{"compound": "Al(CH3)3* → Al(CH3)2* + CH3* over Al-terminated θ-phase CuAl2(001), hfac precoverage 2.2 nm⁻²", "system": "1.83 nm² cell, hfac: hexafluoroacetylacetonate", "method": "optB88-vdW//rev-vdW-DF2", "remark": "this method puts whole depositions too far uphill; the layer rearranges into a lower form than its reference; the surface itself rearranges; the layer has a lower arrangement that the search missed; the search may have missed a lower arrangement of the layer", "reaction energy (each species adsorbed separately) [eV]": -0.40}
{"compound": "β-Ga2O3", "space_group": "C2/m", "system": "Zn on Ga's site next to a vacancy of O, in its lowest form at each charge", "method": "DFT-r2SCAN", "remark": "its two charges lie on unlike sites or axes; not checked against measurements", "transition level above valence band (+1/-1) [eV]": 2.23, "pressure coefficient of the transition level's height above the valence band (+1/-1) [meV/GPa]": -13, "pressure coefficient of the transition level's depth below the conduction band (+1/-1) [meV/GPa]": 58}
{"compound": "MgAl2O4 spinel", "space_group": "Fd-3m", "system": "Nb on Mg's site", "method": "r2SCAN with HSE06 band edges", "zero phonon line (hole capture at charge +1) [eV]": 3.89, "relaxation energy (hole capture at charge +1) [eV]": 1.25, "mean phonon energy (hole capture at charge +1) [meV]": 88, "lower bound on the Huang Rhys factor (hole capture at charge +1)": 14.2, "classical barrier to nonradiative capture (hole capture at charge +1) [eV]": 1.40, "emission width at 300 K (hole capture at charge +1) [eV]": 0.81}
{"compound": "clean Ru(10-10) surface after addition of 17.4 O/nm²", "system": "recoil ejection of O from the surface, kick along the outward normal to the O atom, which has 2 O-Ru bonds to the surface and is outermost, 0.92 nm² cell at 0 K", "method": "DFT-r2SCAN", "mean length of its O-Ru bonds to the surface (before the kick) [Å]": 1.85, "Bader charge of the kicked O (before the kick) [e]": -0.75, "mean Bader charge of the Ru bonded to it (before the kick) [e]": 1.27}
{"compound": "GaN", "space_group": "P63mc", "system": "recoiling N atom, wurtzite structure, bonded to 4 Ga, 192-atom cell at 0 K, kicked about 3° off [10-10], 59° from pointing at a bonded neighbour, on a line that passes 0.5 Å from the Ga atom 3.7 Å ahead, one trajectory after a recoil of 20.6 eV", "method": "r2SCAN molecular dynamics", "potential energy over the perfect crystal's (at 2.67 fs) [eV]": 1.41, "potential energy over the perfect crystal's (at 4.02 fs) [eV]": 2.67, "potential energy over the perfect crystal's (at 5.39 fs) [eV]": 3.95, "potential energy over the perfect crystal's (at 8.28 fs) [eV]": 6.26, "potential energy over the perfect crystal's (at 11.4 fs) [eV]": 8.97, "potential energy over the perfect crystal's (at 17.7 fs) [eV]": 12.79}
{"compound": "TaN", "space_group": "P-6m2", "system": "Ge_N", "method": "PBEsol on r2SCAN geometries", "remark": "not checked against measurements; may not be converged with the cell's size", "solution energy (against bulk Ge and N2) [eV]": 6.91}
{"compound": "In-Ga-Zn oxide (amorphous, 1:4:1 metal atomic ratio)", "system": "In atom (bonded to 5 O at 2.08 to 2.20 Å), defect-free, quenched sample 6", "method": "LAK on r2SCAN geometries", "remark": "such values missed their lab check, which had only other elements; a learned potential made the glass; the sign means little, as η is near 1", "quadrupole coupling C_Q of ¹¹⁵In [MHz]": -143}
{"compound": "reaction Pt(CH3)3Cp(g) + CH3CH2I(g) + 2 H2(g) → Pt(s) + CpH(g) + C2H4(g) + 3 CH4(g) + HI(g)", "method": "r2SCAN+rVV10//rev-vdW-DF2", "remark": "this method missed its lab check, putting depositions too far uphill", "electronic reaction energy [eV]": -2.27, "reaction free energy with each gas at 1 bar (200 °C) [eV]": -3.48, "reaction free energy with each gas at 1 bar (300 °C) [eV]": -3.75, "reaction free energy with each gas at 1 bar (400 °C) [eV]": -3.99}